DFT results

r2SCAN gives VMnF6 (space group R-3) (remark: not the ground state) a ΔE_f of -3.05 eV per atom.
r2SCAN predicts that VCu2Al (space group Fm-3m, cubic) has a ΔE_f of -0.09 eV per atom.
PBEsol predicts that La2PdPtIn2Ga4 (space group C222, orthorhombic) has an average DOS within approximately ±0.4 eV of the Fermi level of 0.469 states/eV per atom, a Hill shear modulus of 42.93 GPa, a modulus of elasticity (Hill average) of 112.1 GPa, a frequency of the highest optical mode at Γ in the computed cell of 245.3 cm⁻¹, a mixing energy relative to LaPdInGa2 and LaPtInGa2 in the I-4m2 structure of -0.711 meV/atom and a ν_VRH of 0.305.
PBEsol gives Hf2AgNi (space group Amm2, orthorhombic) a cell volume per atom of 17.5 Å^3/atom.
PBEsol gives Ge3SnO8 (space group Cmmm, orthorhombic) a computed E_g^dir of 1.182 eV.
HSE06+D3(BJ) gives TiSSe (space group P63mc) (on the lattice of SnSSe) a computed E_g^dir of 0.899 eV.
HSE06 gives hexagonal antiperovskite Ba3NBi (in the Ba3NSb lattice) a computed band-gap energy of 1.44 eV.
r2SCAN gives LaYPt2 (space group Amm2, orthorhombic) (biaxially strained by +1.6% in the (001) plane, cell otherwise fixed) an average DOS within approximately ±0.2 eV of the Fermi level of 0.654 states/eV per atom, an average Fermi velocity of 4.868 10⁵ m/s, a strain-induced change in total energy of 7.763 meV/atom and an average of the two in-plane principal stresses (tension taken as positive) of 3.151 GPa.
PBEsol+D3(BJ) predicts that HgBe3S3Se (space group R3m, rhombohedral) has a harmonic mean of the directional hole effective masses of 0.647 mₑ.
evGW0@r²SCAN predicts that ZrGeO4 (space group I41md, tetragonal) (in the ZrPbO4 lattice) has a computed band-gap energy of 2.57 eV.
TPSS predicts that Rb2MgC2O6 (space group R-3m) has a CBM effective mass of 1.15 mₑ.
r²SCANh gives LaLuCu2O2Se2 (space group P4mm, tetragonal) (+2% (100) biaxial strain) a computed E_g^dir of 1.954 eV.
r2SCAN predicts that NaInAs2O7 (space group C2, monoclinic) (remark: without LO-TO splitting) has a highest phonon wavenumber at q = 0 (without LO–TO splitting) of 909 cm⁻¹.
PBEsol+U predicts that AgCu2VSe4 (space group P-42m, tetragonal) (remark: without LO-TO splitting) has a highest phonon wavenumber at q = 0 (without LO–TO splitting) of 345 cm⁻¹.
HSE06 gives Mo2GeSi3 (space group P4mm, tetragonal) a computed band-gap energy of 0.00 eV.
r²SCAN-L gives Ru2Pt3Ag (space group P4/mmm, tetragonal) an average DOS within approximately ±0.2 eV of the Fermi level of 1.379 states/eV per atom.
PBEsol gives SrS2 (space group C2/c, monoclinic) a lowest zone-center optical phonon frequency (negative if imaginary) of 92.65 cm⁻¹, an average lattice thermal conductivity at 300 K of 3.319 W m⁻¹ K⁻¹ and a lattice thermal conductivity (κ_xx + κ_yy + κ_zz)/3 at 300 K with one isotope per element of 3.330 W m⁻¹ K⁻¹.
HSE06 gives ZrIrLiAl (space group F-43m) (on the lattice of ZrIrCuAl) an average DOS within approximately ±0.2 eV of the Fermi level of 0.824 states/eV per atom and an average Fermi velocity of 2.874 10⁵ m/s.
HSE06+BSE predicts that ZnPbF6 (space group R-3, rhombohedral) has an E_b^exc of the direct-exciton ground state of 1.015 eV and a RI at 589 nm (incl. excitons) of 1.733.
PBEsol predicts that Pb2GeSn (space group Pmm2, orthorhombic) has an average DOS within approximately ±0.2 eV of the Fermi level of 0.249 states/eV per atom, a Hill shear modulus of 13.76 GPa, a modulus of elasticity (Hill average) of 36.82 GPa, a ν_VRH of 0.338, a longitudinal sound velocity v_l (polycrystalline) of 2.789 km/s and an aggregate shear-wave velocity V_S of 1.379 km/s.
r2SCAN predicts that ZrPt2Se4Te2 (space group P-3m1, trigonal) has a computed band-gap energy of 0.00 eV.
rev-vdW-DF2 predicts that SnPtS2Se2 (space group Cm, monoclinic) has a lowest zone-center optical phonon frequency (negative if imaginary) of 81.84 cm⁻¹, an average lattice thermal conductivity at 300 K of 15.51 W m⁻¹ K⁻¹ and a lattice thermal conductivity (κ_xx + κ_yy + κ_zz)/3 at 300 K with one isotope per element of 16.04 W m⁻¹ K⁻¹.
PBEsol predicts that SrFeF6 (space group R-3, rhombohedral) (remark: doubtful: it relaxed to a cell whose proportions differ from the given one's by over 8%) has a ΔE_f of -2.68 eV per atom.
r2SCAN gives TaNbMoPd (space group F-43m, cubic) a ΔE_f of -0.09 eV per atom.